Simulation summary

Compound & Symmetry & System & Method & Remark & Result \\
\hline
Ag$_3$HgVO$_4$ & #1 & carriers: electrons & HSE06 & - & electron mass in HSE06, in the lightest direction 0.24 mₑ; electron mass in HSE06, in the heaviest direction 2.66 mₑ; assured density-of-states mass of the electrons in HSE06 0.94 mₑ; complexity factor of the electrons in HSE06 2.1; assured complexity factor of the electrons in HSE06 2.1; least vertical distance from the electrons' band to the next, near its edge, in HSE06 1.2 eV \\
Pb$_6$Lu$_2$O$_9$ & #66 & - & r²SCAN & - & bulk modulus 37 GPa \\
Na$_2$MgSi & #129 & - & phonons at Γ and the response to a field (r2SCAN+rVV10) & - & static permittivity, as AMSET was given it 24.7; polar phonon's effective energy 30 meV \\
ZnMoO$_4$ & #13 & - & r2SCAN with the gap of HSE06, with independent particles & - & highest principal refractive index at 633 nm 2.54 \\
Ni2InGa & Pmm2 & - & r²SCAN & - & volume 15.4 Å³/atom \\
ScAlO3 perovskite & Pnma & - & HSE06 & - & computed least direct gap 6.74 eV \\
NiMn$_4$O$_5$ & #87 & - & r2SCAN+U & - & density 5.63 g/cm³; energy above competing phases 23 meV/atom \\
RaZrO$_3$ & #221 & - & r²SCAN & - & net magnetic moment 0.00 μB/atom \\
(112)-oriented CuAu-ordered Ga$_{0.5}$Al$_{0.5}$As surface & #115 & - & r²SCAN & - & ionization energy 5.40 eV \\
neodymium copper aluminum oxide NdCu₃Al₄O₁₂ & #204 & - & r2SCAN+U & 4f moments left out & net magnetic moment 0.00 μB/atom \\
Li2Ni9Si3O16 & Cm & - & r²SCAN & - & largest atomic moment 1.67 μB; magnetisation 0.00 T; lead of parallel spins over the best other order -84 meV per magnetic atom \\
(001)-oriented InGeTe$_2$ surface & #14 & - & r2SCAN+rVV10 & perhaps lowered by a distortion & surface energy 0.21 J/m2 \\
UWO6 & P21 & - & r2SCAN+U & - & density 6.79 g/cm³; energy above competing phases 28 meV/atom \\
Zn3Ga4 & R-3 & - & r²SCAN & - & volume 16.1 Å³/atom \\
(310)-oriented Cu$_2$O$_3$ surface & #43 & - & r2SCAN+U & - & work function 6.81 eV \\
Gd$_2$CuTiO$_6$ & #11 & - & r2SCAN+U & without LO-TO splitting & highest zone-center phonon frequency 735 cm-1 \\